Sr₃Pt₂Ga₄ (C2/m) / r2SCAN / unscreened Drude plasma energy: 3.53 eV / lowest bare plasma energy over all polarisations: 2.11 eV / lowest plasmon excitation energy: 11.91 eV / plasmonic quality factor −ε1/ε2 at 633 nm: 0.17 / total solar absorptance of an opaque surface: 44 % / visible light transmittance of a 10 nm film: 32 %
TeSe (P2₁2₁2₁) / r2SCAN + SOC / valence-band spin splitting: 11 meV / k-linear spin-splitting coefficient of the valence band: 0.16 eV Å / conduction-band spin splitting: 10 meV
BaNd₂FeS₅ (I4/mcm) / r2SCAN (remark: 4f levels left out) / E_above_hull: 17 meV/atom / density: 5.07 g/cc / μ_net without 4f moments: 0.00 μB per formula unit
Hf₃Rh₂PdGaAl₂ (Amm2) / r2SCAN / ρ × λ (worst axis): 50.5 ×10⁻¹⁶ Ω m²
EuYb₂SbBr₃ (P4/mmm) / r2SCAN+rVV10 / ratio of absorption cross-section to particle volume for a small sphere suspended in water at wavelengths of 400 to 700 nm: 9.5 μm²/μm³ / ratio of absorption cross-section to particle volume for a small sphere suspended in water at wavelengths of 700 to 1350 nm: 5.2 μm²/μm³
V₂OF₅ (C2) / r2SCAN+U / average Bader charge of V: 2.24 e / average Bader charge of O: -0.90 e / average Bader charge of F: -0.71 e
LaPuO5 (C2/c) / r2SCAN / valence-band separation Ev1 − Ev2 within the VBM spin channel: 0.00 eV
Ac₆PuO₁₂ (R3̄) / r2SCAN / minimum Pu–O interatomic distance: 2.10 angstrom / minimum Ac–O interatomic distance: 2.44 angstrom